| Formula | System | Method | Remark | ¹⁷O NMR quadrupolar coupling parameter C_Q [MHz] |
|---|---|---|---|---|
| amorphous InGaZnO₄ with a low mass density of 5.24 g cm⁻³ | O atom (bonded to 1 In and 3 Zn; to 2 In and 2 Zn without the defect; 2.57 Å from the defect) at an O vacancy (charge 0; the missing O was bonded to 1 Ga and 2 Zn; nearest metals Ga at 1.4 Å, Zn at 1.6 Å, Zn at 2.4 Å, Zn at 3.2 Å and In at 3.5 Å) | LAK on r2SCAN geometries | such values missed their lab check; a learned potential made the glass; the sign means little, as η is near 1 | 2.82 |